Computed values

Task: estimate the mBEEF result for substitutional Au on the Pt site (AuPt) in Pt2Si3 (space group P6_3/mmc) (1/16 substitution).
Answer: density of states within about 0.4 eV of the Fermi level 0.278 states/eV per atom

Q: What does r²SCAN give for the (11-20) surface of SrCa2N2 (space group P-3m1) (5.9 Å film)?
A: The calculated band gap is 0.72 eV.

Task: estimate the r2SCAN+SOC result for a neutral Ta vacancy (VTa) in TiTaGe (space group I4/mmm) (30-atom supercell).
Answer: density of states within about 0.4 eV of the Fermi level 0.649 states/eV per atom

Q: What does HSE06 give for Sr2MgTeO6 (space group C2/m)?
A: The calculated widest gap near the Fermi level is 4.518 eV and the calculated gap between filled and empty levels is 4.518 eV.